Simulation summary

Q: What does r2SCAN-D4//ωB97X-D3(BJ) give for the gas-phase dissociative ionization e⁻ + SnBr3 → SnBr2⁺ + Br + 2 e⁻ (remark: not checked against measurements)?
A: The thermodynamic energy threshold E_thr at 0 K is 11.00 eV.

Q: What does B2GP-PLYP-D3(BJ)//ωB97X-D3(BJ) give for the gas-phase dissociative ionization e⁻ + InMe3(NCMe) → InMe3⁺ + MeCN + 2 e⁻ (NCMe: acetonitrile) (remark: not checked against measurements)?
A: The thermodynamic energy threshold E_thr at 0 K is 8.43 eV.

Q: What does B2GP-PLYP-D3(BJ)//ωB97X-D3(BJ) give for the electron-attachment-induced fragmentation of vapor-phase InH2Cl into InHCl⁻ and neutral H (remark: not checked against measurements)?
A: The thermodynamic energy threshold E_thr at 0 K is 0.65 eV.

Q: What does B2GP-PLYP-D3(BJ)//ωB97X-D3(BJ) give for electron-impact dissociative attachment of WHF2 gas forming WHF and F⁻ (remark: not checked against measurements; a ground state's spin is unsure)?
A: The thermodynamic energy threshold E_thr at 0 K is 2.55 eV.

Task: estimate the ωB97M-V//ωB97X-D3(BJ) result for the gas-phase dissociative ionization e⁻ + CoCl2(tmeda) → CoCl2 + tmeda⁺ + 2 e⁻ (tmeda: tetramethylethylenediamine) (remark: not checked against measurements).
Answer: thermodynamic energy threshold E_thr at 0 K 9.46 eV

Q: What does CCSD(T)//ωB97X-D3(BJ) give for NF⁻ production from N2F2 by gas-phase dissociative attachment (neutral fragment NF) (parent molecule: difluorodiazene) (remark: not checked against measurements)?
A: The thermodynamic energy threshold E_thr at 0 K is 3.73 eV.

Q: What does PBE0-D3(BJ)//ωB97X-D3(BJ) give for the gas-phase ion-pair formation e⁻ + SnCl2(OiPr) → SnCl2⁻ + OiPr⁺ (rearranged) + e⁻ (remark: not checked against measurements)?
A: The thermodynamic energy threshold E_thr at 0 K is 5.39 eV.

Task: estimate the CCSD(T)//ωB97X-D3(BJ) result for the gas-phase ion-pair formation e⁻ + GaMe(CF3) → GaMe⁺ + CF3⁻ + e⁻ (remark: not checked against measurements).
Answer: thermodynamic energy threshold E_thr at 0 K 7.52 eV